Simulation summary

the gas-phase reaction AlBr3(thf) → AlBr3 + THF, thf: tetrahydrofuran
functional: PBE0-D3(BJ)
remark: this method missed its lab check
bond dissociation enthalpy at 298 K: 144.5 kJ/mol
reaction entropy at 298 K and 1 bar: 166 J/(mol K)

gas-phase reaction AgCl(CO) → AgCl + CO
functional: ωB97M(2)//PBE0-D3(BJ)
remark: not checked against measurements
bond dissociation enthalpy at 298 K: 110.0 kJ/mol

gas-phase reaction Fe(vtms)(CO)4 → Fe(CO)4 + SiMe3(vinyl), vtms: vinyltrimethylsilane
functional: ωB97M-V//PBE0-D3(BJ)
remark: this method missed its lab check; unsure, as CCSD(T) disagrees; a ground state's spin is unsure
bond dissociation enthalpy at 298 K: 113.7 kJ/mol
Gibbs energy of reaction at 298 K and 1 bar: 49 kJ/mol
Gibbs energy of reaction at 500 K and 1 bar: 3 kJ/mol
Gibbs energy of reaction at 700 K and 1 bar: -41 kJ/mol

gas-phase reaction NbCl4(hmds) → NbCl4 + hmds, hmds: bis(trimethylsilyl)amido
functional: ωB97M-V//PBE0-D3(BJ)
remark: not checked against measurements
bond dissociation enthalpy at 298 K: 298.0 kJ/mol
Gibbs energy of reaction at 298 K and 1 bar: 225 kJ/mol
Gibbs energy of reaction at 500 K and 1 bar: 177 kJ/mol
Gibbs energy of reaction at 700 K and 1 bar: 130 kJ/mol

gas-phase reaction GaCl2(NEt2) → GaCl2 + NEt2
functional: ωB97M(2)//PBE0-D3(BJ)
remark: not checked against measurements
bond dissociation enthalpy at 298 K: 317.4 kJ/mol

gas-phase reaction TaMe → Ta + Me
functional: ωB97M-V//PBE0-D3(BJ)
remark: spin-orbit coupling is treated only roughly
bond dissociation enthalpy at 298 K: 208.4 kJ/mol
Gibbs energy of reaction at 298 K and 1 bar: 178 kJ/mol
Gibbs energy of reaction at 500 K and 1 bar: 156 kJ/mol
Gibbs energy of reaction at 700 K and 1 bar: 135 kJ/mol

gas-phase reaction YCl3(C2H4) → YCl3 + C2H4
functional: r²SCAN-D4//PBE0-D3(BJ)
remark: not checked against measurements
bond dissociation enthalpy at 298 K: 76.3 kJ/mol

gas-phase reaction YCl → Y + Cl
functional: ωB97M(2)//PBE0-D3(BJ)
remark: not checked against measurements
bond dissociation enthalpy at 298 K: 512.3 kJ/mol

gas-phase reaction Ga(tBu)Cl2 → GaCl2 + tBu
functional: ωB97M(2)//PBE0-D3(BJ)
remark: not checked against measurements
bond dissociation enthalpy at 298 K: 281.4 kJ/mol

the gas-phase reaction FeCp(SiH3)(CO)2 → FeCp(SiH3)(CO) + CO
functional: r²SCAN-D4//PBE0-D3(BJ)
remark: this method missed its lab check; a ground state's spin is unsure
bond dissociation enthalpy at 298 K: 234.1 kJ/mol

gas-phase reaction Fe(dmbd)(CO)3 → Fe(CO)3 + dmbd, dmbd: 2,3-dimethylbutadiene
functional: ωB97M(2)//PBE0-D3(BJ)
remark: not checked against measurements; far from the other functionals
bond dissociation enthalpy at 298 K: 416.4 kJ/mol

gas-phase reaction WCl(OH)5 → W(OH)5 + Cl
functional: ωB97M(2)//PBE0-D3(BJ)
bond dissociation enthalpy at 298 K: 278.5 kJ/mol

gas-phase reaction GeMe(NMe2)3 → GeMe(NMe2)2 + NMe2
functional: ωB97M(2)//PBE0-D3(BJ)
remark: not checked against measurements
bond dissociation enthalpy at 298 K: 319.1 kJ/mol

gas-phase reaction GeCl2(OiPr)2 → GeCl2(OiPr) + OiPr
functional: CCSD(T)//PBE0-D3(BJ)
remark: not checked against measurements
bond dissociation enthalpy at 298 K: 386.4 kJ/mol

the gas-phase reaction Sr(mmp)2 → Sr(mmp) + mmp, mmp: 1-methoxy-2-methyl-2-propoxo
functional: ωB97M-V//PBE0-D3(BJ)
remark: not checked against measurements
bond dissociation enthalpy at 298 K: 443.0 kJ/mol
Gibbs energy of reaction at 298 K and 1 bar: 382 kJ/mol
Gibbs energy of reaction at 500 K and 1 bar: 338 kJ/mol
Gibbs energy of reaction at 700 K and 1 bar: 294 kJ/mol

gas-phase reaction GeH3(tBu) → GeH3 + tBu
functional: CCSD(T)//PBE0-D3(BJ)
bond dissociation enthalpy at 298 K: 298.6 kJ/mol

gas-phase reaction Si(NCO)(OMe)3 → Si(OMe)3 + NCO
functional: CCSD(T)//PBE0-D3(BJ)
remark: not checked against measurements
bond dissociation enthalpy at 298 K: 536.8 kJ/mol

the gas-phase reaction Ir(hfac)(chd) → Ir(hfac) + chd, chd: 1,3-cyclohexadiene, hfac: hexafluoroacetylacetonato
functional: ωB97M-V//PBE0-D3(BJ)
remark: not checked against measurements
bond dissociation enthalpy at 298 K: 409.1 kJ/mol
Gibbs energy of reaction at 298 K and 1 bar: 351 kJ/mol
Gibbs energy of reaction at 500 K and 1 bar: 308 kJ/mol
Gibbs energy of reaction at 700 K and 1 bar: 267 kJ/mol

gas-phase reaction Cu(nacnac)(NMe3) → Cu(nacnac) + NMe3, nacnac: N,N'-dimethyl-2,4-pentanediiminato
functional: ωB97M(2)//PBE0-D3(BJ)
remark: this method missed its lab check
bond dissociation enthalpy at 298 K: 85.5 kJ/mol

the gas-phase reaction AlH3(NEtMe2) → AlH2(NEtMe2) + H
functional: PBE0-D3(BJ)
remark: not checked against measurements
bond dissociation enthalpy at 298 K: 347.9 kJ/mol
reaction entropy at 298 K and 1 bar: 117 J/(mol K)

gas-phase reaction BCl3(NCMe) → BCl3 + MeCN, NCMe: acetonitrile
functional: ωB97M-V//PBE0-D3(BJ)
remark: this method missed its lab check
bond dissociation enthalpy at 298 K: 30.2 kJ/mol
Gibbs energy of reaction at 298 K and 1 bar: -14 kJ/mol
Gibbs energy of reaction at 500 K and 1 bar: -46 kJ/mol
Gibbs energy of reaction at 700 K and 1 bar: -78 kJ/mol

gas-phase reaction Ga(nacnac) → Ga + nacnac, nacnac: N,N'-dimethyl-2,4-pentanediiminato
functional: ωB97M(2)//PBE0-D3(BJ)
remark: not checked against measurements
bond dissociation enthalpy at 298 K: 400.2 kJ/mol

gas-phase reaction Cu(hfac)2(NMe3) → Cu(hfac)2 + NMe3, hfac: hexafluoroacetylacetonato
functional: ωB97M(2)//PBE0-D3(BJ)
remark: this method missed its lab check
bond dissociation enthalpy at 298 K: 84.5 kJ/mol

the gas-phase reaction Cu(nacnac)(NH3) → Cu(nacnac) + NH3, nacnac: N,N'-dimethyl-2,4-pentanediiminato
functional: r²SCAN-D4//PBE0-D3(BJ)
remark: this method missed its lab check
bond dissociation enthalpy at 298 K: 73.6 kJ/mol

the gas-phase reaction Si(iBu)F3 → SiF3 + iBu
functional: CCSD(T)//PBE0-D3(BJ)
bond dissociation enthalpy at 298 K: 412.2 kJ/mol

gas-phase reaction Hf(SiMe3)(NMe2)3 → Hf(NMe2)3 + SiMe3
functional: ωB97M(2)//PBE0-D3(BJ)
remark: not checked against measurements
bond dissociation enthalpy at 298 K: 290.7 kJ/mol

gas-phase reaction MnCp(CO)3 → MnCp(CO)2 + CO
functional: ωB97M(2)//PBE0-D3(BJ)
remark: this method missed its lab check; far from the other functionals; a ground state's spin is unsure
bond dissociation enthalpy at 298 K: 310.9 kJ/mol

the gas-phase reaction WO(OH)4 → WO(OH)3 + OH
functional: CCSD(T)//PBE0-D3(BJ)
remark: not checked against measurements
bond dissociation enthalpy at 298 K: 393.4 kJ/mol

gas-phase reaction Bi(OH)3 → Bi(OH)2 + OH
functional: r²SCAN-D4//PBE0-D3(BJ)
remark: not checked against measurements
bond dissociation enthalpy at 298 K: 327.0 kJ/mol

gas-phase reaction Ti(OMe)3(OtBu) → Ti(OMe)3 + OtBu
functional: ωB97M-V//PBE0-D3(BJ)
remark: not checked against measurements; unsure, as CCSD(T) disagrees
bond dissociation enthalpy at 298 K: 385.4 kJ/mol
Gibbs energy of reaction at 298 K and 1 bar: 322 kJ/mol
Gibbs energy of reaction at 500 K and 1 bar: 276 kJ/mol
Gibbs energy of reaction at 700 K and 1 bar: 230 kJ/mol

gas-phase reaction ZnCl(NHiPr) → ZnCl + NHiPr
functional: r²SCAN-D4//PBE0-D3(BJ)
remark: not checked against measurements
bond dissociation enthalpy at 298 K: 298.4 kJ/mol

the gas-phase reaction SeH(NEtMe) → SeH + NEtMe
functional: PBE0-D3(BJ)
remark: not checked against measurements
bond dissociation enthalpy at 298 K: 194.0 kJ/mol
reaction entropy at 298 K and 1 bar: 165 J/(mol K)